DFT results

crystal & symmetry & functional & frequency of the lowest Γ-point optical mode (negative values denote imaginary frequencies) [cm^-1] \\
\hline
Si$_3$GeSn$_2$ & No. 44 & DFT-PBEsol & 55.85 \\
HfTiNi$_2$Sn$_2$ & No. 31 & DFT-r2SCAN & 83.95 \\